DFT results

formula & case & functional & remark & stable charge state q at E$_F$ = E$_V$ (amorphous Y$_2$O$_3$) [e] & stable charge state with the Fermi level at the conduction band minimum of a-Y$_2$O$_3$ [e] \\
\hline
oxygen vacancy near the a-Y$_2$O$_3$/a-SiO$_2$ interface & 3-coordinated site (all Y) in amorphous Y$_2$O$_3$, 5.3 Å away from interface 1 & DFT (r2SCAN) & one site in one model; shallow levels aren't counted; a lower structure may be missing & 2 & 0.00 \\